First-principles data

r2SCAN run on amorphous InGaZnO4 of low density (4.75 g/cm³), In atom (bonded to 6 O; 2.82 Å from the defect) at interstitial H (charge -1; as a hydroxyl; nearest metals In at 2.7 Å, In at 2.8 Å, In at 2.8 Å, Ga at 2.8 Å and Ga at 2.9 Å) (remark: such values missed their lab check, which had only other elements; a learned potential made the glass; it may ionize in a larger cell; metals trap two of the electrons, and in HSE06 such forms are almost never as stable as charge +1; includes a lasting rearrangement of the glass) finished: ¹¹⁵In quadrupolar coupling constant C_Q = 192 MHz, η (EFG) = 0.68